Q: What does DFT-r2SCAN give for Na₄SiO₄ (space group P-1)?
A: The static εr is 6.2.

Q: What does r²SCAN+rVV10 give for AgSbS2 (space group R-3m)?
A: The static εr is 285.2.

Task: estimate the DFT-HSE06 result for scheelite-type SrZnF₄.
Answer: static εr 9.0

Task: estimate the DFT-r2SCAN result for epsilon-Cd(IO₃)₂.
Answer: static εr 11.4

Q: What does r²SCAN+D4 give for Li₃BiSe₂Br₂ (space group R-3m)?
A: The static εr is 44.3.

Task: estimate the DFT-r2SCAN result for LiScSe₂ (space group Pmmn).
Answer: static εr 21.1

Task: estimate the r²SCAN+rVV10 result for K₃OI (space group Pm-3m).
Answer: static εr 7.8

Task: estimate the DFT-r2SCAN result for AgCd₂InS₄ (space group Pmn2₁).
Answer: static εr 9.1

Task: estimate the DFT-r2SCAN result for Li3BN2 (space group P42/mnm).
Answer: static εr 16.3

Task: estimate the DFT-r2SCAN result for NaMgSb (space group P4/nmm).
Answer: static εr 15.4

Q: What does DFT-r2SCAN give for NaBe₂(BO₃)F₂ (space group P2₁)?
A: The static εr is 6.7.

Q: What does DFT-r2SCAN give for BaPbF₄ (space group P4/mmm)?
A: The static εr is 54.9.

Q: What does r²SCAN+rVV10 give for PbI₂ (space group Fm-3m)?
A: The static εr is 52.1.
Measurements on PbI2 (P-3m1) find a static permittivity of 21 (298 K).

Task: estimate the DFT-r2SCAN result for Na₃Li₅Si₂O₈ (space group Cc).
Answer: static εr 8.2

Task: estimate the DFT-r2SCAN result for Na₂PdF₆ (space group P321).
Answer: static εr 4.9

Task: estimate the DFT-r2SCAN result for Pb2(BO3)F (space group P1).
Answer: static εr 24.2

Q: What does r²SCAN+rVV10 give for BaAg2SiSe4 (space group I-42m)?
A: The static εr is 10.6.

Task: estimate the r²SCAN+rVV10 result for Tl3InCl4 (space group Pmm2).
Answer: static εr 39.9

Q: What does DFT-r2SCAN give for CaCN₂ (space group R-3m)?
A: The static εr is 7.5.

Q: What does DFT-r2SCAN give for NaSbSe₂ (space group R-3m)?
A: The static εr is 120.5.

Task: estimate the r²SCAN+rVV10 result for KLi5Se3 (space group Imm2).
Answer: static εr 8.9

Q: What does r²SCAN+rVV10 give for SiO2 (space group Pmn21)?
A: The static εr is 3.8.
In experiments on SiO2 (phase not stated), the static permittivity is 3.9.

Task: estimate the DFT-r2SCAN result for Ag2BrCl (space group P4/mmm).
Answer: static εr 13.0

Task: estimate the DFT-r2SCAN result for β-SnF₂ (space group P2₁2₁2₁).
Answer: static εr 13.5

Q: What does r²SCAN+rVV10 give for low kalsilite (KAlSiO₄)?
A: The static εr is 5.8.

Task: estimate the r²SCAN+D4 result for CuC₄N₃ (space group Pmn2₁).
Answer: static εr 4.4

Q: What does r²SCAN+rVV10 give for CsSbB₆O₁₂ (space group R3)?
A: The static εr is 4.3.

Q: What does DFT-r2SCAN give for TlBrO3 (space group R3m)?
A: The static εr is 16.8.

Task: estimate the r²SCAN+rVV10 result for BaMgHF₃ (space group Cmc2₁).
Answer: static εr 10.3

Task: estimate the DFT-r2SCAN result for InTiTaO₆ (space group P2₁/c).
Answer: static εr 24.8

Q: What does DFT-r2SCAN give for Li₂ThN₂ (space group P-3m1)?
A: The static εr is 23.7.

Task: estimate the r²SCAN+D4 result for Ti(CN₂)₂ (space group Pbcn).
Answer: static εr 28.1